Computed values

Formula; Symmetry; Case; Functional; Remark; E_f − E_f,min for V sites, Ti-rich limit bounded by zero native defect formation energy [eV]; E_f − E_f,min for V sites, Si-rich limit bounded by zero native defect formation energy [eV]; E_f − E_f,min for V sites at mid-range chemical potentials [eV]
orthorhombic TiSi2 (titanium disilicide); Fddd; vanadium atom occupying a titanium lattice site, axes labelled so that c > b > a; RPBE; not checked against measurements; 0.00; 0.00; 0.00